Formula, Symmetry, Case, Theory, Remark, Result
Al7BN8, Cm, "substitutional Ni impurity at the Al site, an ordered alloy, on the 4b site with 4 N neighbours at a mean 1.90 Å", r2SCAN with HSE06 band edges, a further charge may be stable; this method missed its lab check, q_max (stable charge states) 3 e
GaAlSb2, P-4m2, "Ta on Ga's site, an ordered alloy", DD-RSH-CAM, -, q_max (stable charge states) 1 e; lowest stable net charge 0.00 e